Within r2SCAN, the (110) surface of Cd2V2O7 (C2/m) is found to have an ionization potential (IP) of 7.51 eV. a LiSCN(011) slab (Pnma) was studied in r2SCAN, where its ionization potential (IP) equals 6.33 eV.